First-principles data

According to GAM, Ir8AgPtCu2 in Imm2 has a ΔEf of 0.28 eV atom⁻¹.
According to HSE, a neutral Ta vacancy (11-fold site) in Ta5Al3 in Fmmm (32-atom cell) has a mean density of states in a window of roughly ±0.4 eV centred on EF of 0.398 states/eV per atom.